Computed values

## Al1 Ge1 Mn2 Rh2 Ti2 (space group No. 115)
PET-OMat-S (machine-learned potential) results
wavenumber of the lowest-lying optical phonon at the Brillouin zone centre (negative if imaginary): 145.4 1/cm

## Ag1 Ge1 Rh1 S4 (space group No. 74)
HSE06 results
remark: doubtful: it includes the strain energy of another functional's geometry
E_form: -0.49 eV atom⁻¹

## Ag8 Hf1 Zr1 (space group No. 12), under uniaxial strain of +3.6% in the [100] direction
PBEsol results
remark: doubtful
strain energy per atom: 7.454 meV/atom

## Cs1 O3 Rb1 Sn2 (space group No. 166), strained +3.6% in shear between [1-100] and [0001]
LDA results
theoretical band gap: 1.07 eV

## ScNbF8 (space group Amm2)
TASK results
median of the optical transition energies: 10.89 eV

## Rh4NiPtAl6 (space group P4/mmm)
PET-OMat-S (machine-learned potential) results
bulk modulus B0: 182 GPa

## Heusler MnCo2Ge, -3% (001) biaxial strain
PET-OMat-S (machine-learned potential) results
strain energy per atom: 14.72 meV/atom
mean in-plane stress (negative in compression): -6.222 GPa

## Li7 O6 Sb1 (space group No. 146)
mBJ results
theoretical Eg (direct): 5.824 eV

## Ba1 Mn2 Pb2 (space group No. 139), fixed BaMn2Sn2 cell
r2SCAN results
theoretical band gap: 0.00 eV

## Co9 Fe1 Ti2 (space group No. 123)
PET-OMat-S (machine-learned potential) results
remark: without LO-TO splitting
maximum zone-center phonon frequency (no LO-TO splitting): 281 1/cm

## CuPbS3 (space group P21/m), on the lattice of CuGeS3
HSE06 results
theoretical band gap: 0.00 eV

## Nb1 Ru3 V1 W1 (space group No. 99), +1.6% (001) biaxial strain
r2SCAN results
remark: doubtful
longest Ru–neighbour distance in the first coordination sphere: 2.964 Å